HSE06 hybrid DFT gives a neutral missing W atom in MnN₂W (P6₃/mmc, No. 194) (32-atom cell) a D(E) averaged from about 0.4 eV below to about 0.4 eV above EF of 0.167 states/eV per atom, a spin polarisation in the vicinity of the Fermi level of 86.21 % and a highest spin magnetic moment among all atomic sites of 3.773 μ_B.

r2SCAN+D3(BJ) predicts that a C dopant on a N site in ordered In₀.₂₅Ga₀.₂₅Al₀.₅N (P4̄2c, No. 112) (1 in 16) has a net μ_spin per cell of 1 μ_B and a highest spin magnetic moment among all atomic sites of 0.408 μ_B.

MACE-MPA-0 (machine-learned potential) predicts that AlMo₂W (P4/mmm, No. 123) has a mean atomic volume of 15.4 Å^3/atom.

HSE06 hybrid DFT gives RaI2Br2 (P1) (remark: doubtful: it includes the strain energy of another functional's geometry) an energy of mixing ΔE_mix (reference states: RaI₄ and RaBr₄, both in space group P1̄) of -13.79 meV atom⁻¹.